Task: estimate the HSE06 result for a Sn<sub>Bi</sub> center in Rb<sub>2</sub>Bi<sub>2</sub>(SeO<sub>3</sub>)<sub>3</sub>F<sub>2</sub> in Cm, no. 8 (2a (0.71, 0, 0.18)).
Answer: transition level above valence band (+1/-1) 2.57 eV and transition level below conduction band (+1/-1) 1.96 eV

Q: What does HSE06 give for La on Hf's site next to Si on Hf's site in HfO2 in Pca21 (remark: some electrons of La_Hf–Si_Hf(-3) may be the host's own; shallow levels aren't counted)?
A: The lowest stable charge is -3 e.